interstitial O at the coincidence interface of B20 CoSi(001) with bcc Ta(110) (1 solute per 1.15 nm², 6:15 surface unit cell match, twist angle 1°, Ta strain 2.7% and -3.2%) was studied in DFT (r2SCAN) (remark: not checked against measurements; an idealized interface, with no sites tried inside the Ta; may not be fully relaxed; the host has moments that may be an artifact; the interface was relaxed in a higher electronic state; the conductor would break within itself first), where its surface segregation energy of an interstitial solute from bulk CoSi onto the CoSi fracture surface (< 0 when bound) equals -4.05 eV.

interstitial N at the coincidence interface of B20 CoSi(001) with N-terminated TiN(111) (areal solute density 1/1.15 nm⁻², commensurate 6:15 surface cells, θ = 0°, ε(TiN) = 1.5%, -2.4%) was studied in DFT (r2SCAN) (remark: not checked against measurements; an idealized interface, with no sites tried inside the TiN; may not be fully relaxed; the host has moments that may be an artifact; the interface was relaxed in a higher electronic state), where its E_seg,FS (interstitial site in bulk CoSi, solute on the TiN fracture surface, negative if favourable) equals -2.29 eV.

interstitial O at the coincidence interface of B20 CoSi(001) with Ru(0001) (1 solute per 0.96 nm², 5:15 surface unit cell match, twist angle 11.6°, Ru strain 2.5% and -1.4%) was studied in DFT (r2SCAN) (remark: not checked against measurements; an idealized interface, with no sites tried inside the Ru; may not be fully relaxed; the host has moments that may be an artifact; the interface was relaxed in a higher electronic state; the conductor would break within itself first), where its surface segregation energy of an interstitial solute from bulk CoSi onto the CoSi fracture surface (< 0 when bound) equals -4.10 eV.

Within DFT (r2SCAN), interstitial O at the coincidence interface of B20 CoSi(001) with Ta-terminated WC-type TaN(0001) (areal solute density 1/1.54 nm⁻², commensurate 8:21 surface cells, θ = 0°, ε(TaN) = -0.5%, -1.5%) (remark: not checked against measurements; an idealized interface, with no sites tried inside the TaN; may not be fully relaxed; the host has moments that may be an artifact; the interface was relaxed in a higher electronic state; the conductor would break within itself first) is found to have an E_seg,FS (interstitial site in bulk CoSi, solute on the TaN fracture surface, negative if favourable) of -6.74 eV.